1. β-MgCl2 (space group P-3m1), +1.5% biaxial strain in the (0001) plane: PET-OMat-S+D3(BJ) (machine-learned potential) strain-induced change in total energy 2.555 meV atom⁻¹, direction-averaged in-plane stress σ_ip (positive for tension) 1.239 GPa
2. InGaAl2O6 (space group R3), (10-10) biaxial strain, ε = -2.4%: MACE-MPA-0 (machine-learned potential) strain-induced change in total energy 13.22 meV atom⁻¹, direction-averaged in-plane stress σ_ip (positive for tension) -9.020 GPa